DFT results

| compound | space group | system | experiment | theory | remark | result |
|---|---|---|---|---|---|---|
| Zr3Zn3C | Fd-3m | (110) surface | - | DFT (r2SCAN) | - | surface energy 2.0 J/m² |
| face-centered cubic Zr | - | - | Zr (hcp, P63/mmc): bulk modulus = 95.3 GPa (298 K, self-consistent average of single-crystal elastic constants) | DFT (r2SCAN) | - | bulk modulus 89 GPa |
| HgMo6Se8 | R-3 | - | - | DFT (r2SCAN) | - | volume 22 Å³ per atom |
| Ca2FeAlO5 | Ima2 | - | - | hybrid DFT (HSE06) | - | calculated band gap 3.2 eV |
| Sr3GaAlP4 | C2 | - | - | r²SCAN+rVV10 | - | net moment 0.0 μB per atom |
| Na2ZnPtO4 | P2/m | - | - | DFT (r2SCAN) | no self-trapped carrier was found | hole self-trapping energy 0.00 eV |
| zinc blende ZnS | F-43m | - | density = 4.08 g/cm³ (zincblende, theoretical (fully dense)), cohesive energy = 609 kJ/mol (zinc blende) | r²SCAN+rVV10 | - | density 4.18 g/cm³; energy above competing phases -571 meV/atom; cohesive energy 3.35 eV/atom |
| CaCu2Ge2 | I4/mmm | - | - | DFT (r2SCAN) | - | volume 17 Å³ per atom |
| ε-W2C | - | - | W2C (β): density = 17.34 g/cm³ (X-ray density) | DFT (PBEsol) | - | density 17.05 g/cm³; energy above competing phases 83 meV/atom; states at Fermi level 0.56 per eV per atom |
| Pt15TcSe16 | Fmmm | - | - | DFT (r2SCAN) | - | volume 22 Å³ per atom |
| Ag2GaBS4 | I-4 | (101) surface | - | r²SCAN+rVV10 | - | surface energy 0.5 J/m² |
| Ba3Zn2Sb4 | C2/m | - | - | DFT (r2SCAN) | - | volume 34 Å³ per atom |
| Er2RuZn3 | R-3m | - | - | DFT (r2SCAN) | - | shear modulus 52 GPa; Young's modulus 133 GPa |
| 9R-BaSiO3 | - | - | - | DFT (r2SCAN) | - | bulk modulus 149 GPa |
| CuGeAsTe | R3m | Va(Cu)^{0} defect, Cu-rich chemical potentials | - | r²SCAN+rVV10 | - | defect formation energy 0.2 eV |
| Ca2Rh3As3 | Immm | - | - | r²SCAN, at 300 K with vibrations | - | volume at 300 K with vibrations by r2SCAN 18.98 Å³ per atom |
| Ce2InO2 | I4/mmm | - | - | DFT (r2SCAN) | - | density 6.47 g/cm³; energy above competing phases 14 meV/atom; cohesive energy 5.82 eV/atom; states at Fermi level 0.88 per eV per atom |
| TaFeGe | Pnma | - | - | r²SCAN+rVV10 | - | bulk modulus 190 GPa |
| L21 Ir2MnGa | - | - | - | the RPA on formation and cohesion (on r²SCAN's orbitals) | from α-Mn | formation energy by the RPA -0.46 eV per atom |
| TbOBr | R-3m | - | - | DFT (r2SCAN) | or more | electron mass in the heaviest direction 50 mₑ |
| CaTi4N6(10-1) surface | C2/m | - | - | DFT (r2SCAN) | - | ionization potential 4.0 eV |
| TaCu3 | P4/mmm | - | - | DFT (r2SCAN) | - | density 11.76 g/cm³; energy above competing phases 90 meV/atom; cohesive energy 4.82 eV/atom; states at Fermi level 0.64 per eV per atom |
| B1 ScN | - | - | band gap = 0.9 eV | GW (G₀W₀@r²SCAN) | - | calculated band gap 1.1 eV |
| Sr3AlO4F | I4/mcm | - | - | r²SCAN+U, scaled to measurement | - | energy of Mn²⁺'s emission from r2SCAN+U 1.85 eV |